First-principles data

compound	space group	system	theory	remark	result
ZrO2:(Sc,H) in the polar Pca2₁ phase, 3.12% cation-site Sc and 1.56% anion-site H	-	stress-free, Zr31ScO63H SQS supercell, one configuration	r2SCAN+rVV10	-	effective coordination number of Sc 6.9; average bond length of Sc 2.154 Å; effective coordination number of Zr 6.8; average bond length of Zr 2.145 Å; effective coordination number of O 3.4; average bond length of O 2.144 Å
initially bare W(110), after adding 7.1 Cl per nm²	-	one impact of a neutral 25 eV Ar atom, incident along the normal, on a line that passes 1.48 Å from Cl 1.9 Å above the top and 0.57 Å from W at the top, slab at 0 K, at the moment of the greatest force on the projectile	r²SCAN	not checked against measurements; one trajectory, not a mean	potential energy relative to the slab at rest and the projectile at infinity 12.19 eV
gallium nitride	-	sulfur-vacancy pair (SN–VGa), total magnetization (μB): 1 for q = -1, 0 for q = -2	r²SCAN	such values missed their lab check	Franck–Condon energy E_FC in final charge state -1, from the ground-state geometry of initial charge state -2 0.34 eV; Huang–Rhys factor S for relaxation in charge state -1 from the geometry of charge state -2 7.3; effective phonon frequency ħΩ for charge state -1 in the -1/-2 configuration coordinate diagram 34 meV; Franck–Condon energy E_FC in final charge state -2, from the ground-state geometry of initial charge state -1 0.54 eV; Huang–Rhys factor S for relaxation in charge state -2 from the geometry of charge state -1 12; effective phonon frequency ħΩ for charge state -2 in the -1/-2 configuration coordinate diagram 40 meV
InGaZnO4	P2/m	Sn on Ga's site next to a vacancy of In, with its cations ordered, on the In site with 6 O neighbours at a mean 2.19 Å, net spin 2 μB at charge +2 and 1 μB at charge +1	HSE06 + one-dimensional multiphonon theory	the same atoms are lower as another defect; from an extrapolated curve; other routes probably dominate; such values missed their lab check badly, and real capture can be far faster	direct multiphonon electron capture cross-section at 300 K, charge state +2 6.1e-18 cm²; direct multiphonon electron capture cross-section at 150 K, charge state +2 7.3e-19 cm²; direct multiphonon electron capture cross-section at 450 K, charge state +2 3e-17 cm²; nonradiative electron capture coefficient at 300 K, direct multiphonon emission, for a center initially in charge state +2 1.4e-10 cm³/s; E_σ for electron capture near 300 K, initial charge state q = +2 0.10 eV